DFT results

Compound; Symmetry; Theory; Net moment [μB per atom]
(N2)(N2O4); P21/c, No. 14; r²SCAN+rVV10; 0.00
calcium ferrite-type CaAl2O4; Pnma; HSEsol; 0.00